Er2Na2B2TeO10 in P21/c by r2SCAN (remark: 4f levels left out) -> calculated hydrostatic deformation potential of the lowest direct gap (dE/d ln V) -3.49 eV, bulk modulus (K) 112 GPa
Ba2CaB2S6 in C2/m by r2SCAN -> calculated band gap 2.54 eV
NiZr3O in Cmcm by r2SCAN -> distance between the nearest zirconium and oxygen atoms 2.29 Å, distance between the nearest zirconium and nickel atoms 2.65 Å
HfRuSi in Ima2 by r2SCAN -> mean net atomic charge of Hf from Bader analysis 1.67 e, mean net atomic charge of Ru from Bader analysis -0.98 e, mean net atomic charge of Si from Bader analysis -0.69 e